Computed values

r2SCAN with spin–orbit coupling + a Boltzmann size-effect model gives InNi2Sc (space group Fm-3m, #225) (monocrystalline, zero surface specularity, mean over crystallographic orientations) (remark: not checked against measurements; its bulk resistivity comes from a calculation that missed its lab check) a thin-film resistivity at 295 K and 5 nm thickness of 24.6 micro-ohm cm, a thin-film resistivity at 295 K and 10 nm thickness of 19.6 micro-ohm cm, a thin-film resistivity at 295 K and 20 nm thickness of 17.1 micro-ohm cm and a thin-film resistivity at 295 K and 50 nm thickness of 15.7 micro-ohm cm.
DFT (PBEsol) predicts that a cluster of 5 Mn atoms on a MoS2 monolayer (no reaction with the surface) (remark: the same calculation in r2SCAN+rVV10 missed its lab check) has an energy of the heaped or upright form less the flat-lying form of -0.92 eV.
binary-encounter-Bethe (BEB) theory on Hartree-Fock orbitals with an ωB97M-V threshold gives gaseous MoCl (name: molybdenum monochloride) (remark: not checked against measurements; Hartree-Fock's electronic state may differ from DFT's) an electron-impact total ionization cross section (TICS) at 70 eV of 9.18 Å², an electron-impact total ionization cross section (TICS) at 100 eV of 8.73 Å², an electron-impact total ionization cross section (TICS) at 200 eV of 6.76 Å², an electron-impact total ionization cross section (TICS) at 500 eV of 3.91 Å² and an electron-impact total ionization cross section (TICS) at 1000 eV of 2.35 Å².
unimolecular rate theory on ωB97M-V//PBE0-D3(BJ) predicts that gaseous Ru(cymene)(tmm) (10 Pa in 100 Pa of N2, cymene: p-cymene, tmm: trimethylenemethane) (remark: this method missed its lab check on main-group rates; unsure, as CCSD(T) disagrees) has a common logarithm of the upper bound to the total one-step unimolecular thermal decomposition rate in s⁻¹ at 100 °C of -21.1, a common logarithm of the upper bound to the total one-step unimolecular thermal decomposition rate in s⁻¹ at 200 °C of -12.5, a common logarithm of the upper bound to the total one-step unimolecular thermal decomposition rate in s⁻¹ at 300 °C of -6.8, a common logarithm of the upper bound to the total one-step unimolecular thermal decomposition rate in s⁻¹ at 400 °C of -2.9 and a minimum possible temperature for the overall single-step unimolecular decomposition rate to reach 0.01 s⁻¹ of 430 °C.
DFT (PBEsol) gives polar orthorhombic (Pca21) ZrO2 with Se on 1.56% of the anion sites (stress-free, Zr32O63Se cell, single domain, axis 1 the long one and 3 along the polarization as counted from fluorite) (remark: not checked against measurements) a piezoelectric strain coefficient d33 of -2.7 pm/V, a piezoelectric strain coefficient d31 of -2.3 pm/V, a piezoelectric strain coefficient d32 of -3.3 pm/V, a piezoelectric strain coefficient d15 of -3.3 pm/V, a piezoelectric strain coefficient d24 of 10.5 pm/V and an effective piezoelectric coefficient d33,f of a clamped film along c of -4.53 pm/V.
rev-vdW-DF2//r2SCAN+rVV10 predicts that the reaction H* + H* → H2(g) (recombinative desorption) at neighbouring atoms of two dimers in one row (Ge-H and Ge-H) on H-covered Si(001)-2×1, with its top layer of Ge (slab model with a 2.36 nm² lateral cell) (remark: r2SCAN+rVV10 missed its lab check on barriers; its electronic state is in doubt) has a reverse barrier from the adsorbed products of -0.05 eV.
HSE06 on r2SCAN+rVV10 geometries gives Ruddlesden-Popper Sr2TiO4 with 2 Al for Ti and 1 O vacancy in 4 formula units (lowest arrangement found, stress-free, space group Cmmm) (remark: not checked against measurements) a theoretical VBM–CBM gap of 2.93 eV.
harmonic transition-state theory on rev-vdW-DF2 predicts that splitting of chemisorbed SiCl3I into adsorbed SiCl3 and an iodine adatom on Si-terminated MoSi2(112) with the tetragonal structure (remark: this method missed its lab check on barriers) has a log10 of the rate constant of the forward reaction in s⁻¹ at 200 °C of 8.5, a log10 of the rate constant of the forward reaction in s⁻¹ at 300 °C of 9.2, a log10 of the rate constant of the forward reaction in s⁻¹ at 400 °C of 9.7, a log10 kb (s⁻¹ per site, unit coverages) at 300 °C of -4.7 and a log10 of the reaction probability per gas-surface collision at 300 °C of -3.3.
r2SCAN meta-GGA gives an In atom (neighbours O at 2.06, 2.08, 2.10, 2.19 and 2.27 Å; nearest metal Zn at 3.07 Å; 4.53 Å from the defect) at interstitial H (charge 0; as H on metal; nearest metals Zn at 1.7 Å, Zn at 2.1 Å, Zn at 2.8 Å, Zn at 3.0 Å and Zn at 3.1 Å) in a-InZnO (In:Zn = 1:3) (remark: a learned potential made the glass; the structure isn't a minimum in HSE06; this method's Ga and In couplings were 30 to 70% too small in two measured radicals; the isotropic part lacks core polarization; this form is never the stable one in HSE06) an isotropic part of the ¹¹⁵In hyperfine tensor of -27.4 MHz, a ¹¹⁵In hyperfine coupling tensor principal component (smallest in magnitude) of -25.8 MHz, a ¹¹⁵In A-tensor principal value (middle by absolute value) of -28.2 MHz and a largest-magnitude principal value of the ¹¹⁵In hyperfine tensor of -28.3 MHz.
PBE0-D3(BJ) on r2SCAN+rVV10 geometries predicts that the reaction Si-CH3 + NH3 → Si-NH2 + CH4 of one molecule with one Si-CH3 bond in organosilicate glass (SiCOH) with one methyl group to each Si (modelled as Si22C22O33H66) (at one 1.84 Å bond picked as typical, with the attacked Si bonded to 3 O and 1 C, and the leaving C to 3 H and 1 Si at angles of 109°, 111° and 113° to the bond) (remark: barely checked against measurements; the glass is a bond-switching model; other bonds change too; probably about 0.2 eV too low, to judge by coupled cluster on molecules; includes the molecule's move from another atom, where it may react more easily) has an Ea (from the molecule's lowest state next to the bond) of 1.97 eV.
rev-vdW-DF2 predicts that HNiPr2 adsorbed on bare Cu(111) (coverage 1.14 per nm², intact) has a d_min(N_ads-Cu_surf) of 2.24 Å.
LAK on r2SCAN geometries gives an O atom (bonded to 4 In; 3.45 Å from the defect) at interstitial H (charge -1; as H on metal; nearest metals Ga at 1.5 Å, In at 2.3 Å, In at 2.9 Å, In at 3.1 Å and In at 3.3 Å) in amorphous In-Ga-Zn-O (In:Ga:Zn = 2:1:1) (remark: such values missed their lab check; a learned potential made the glass; usually not the lowest form at this charge; includes a lasting rearrangement of the glass) an electric quadrupole coupling constant C_Q of the O-17 nucleus of 1.45 MHz.